Calculated properties

Task: estimate the LDA result for Y₂H₂ClI₃ (P3m1, no. 156).
Answer: effective mass of electrons 0.83 m₀

Task: estimate the LAK result for Fe₃Co₃Ni₂ (P2/m, no. 10) (1 + 1 superlattice).
Answer: N(E) within ~0.4 eV of E_F 0.680 states/eV per atom, spin polarization near the Fermi level -65.09 % and highest spin magnetic moment among all atomic sites 2.918 Bohr magnetons

Q: What does r2SCAN+rVV10 give for Ta₂Mo₂CoIrRh₂ (Pmmm, no. 47) (2 + 2 superlattice)?
A: The computed band gap is 0.0 eV.

Task: estimate the r2SCAN result for YRuPd (Imma, no. 74) (remark: doubtful: it includes the strain energy of another functional's geometry).
Answer: formation enthalpy -0.5 eV per atom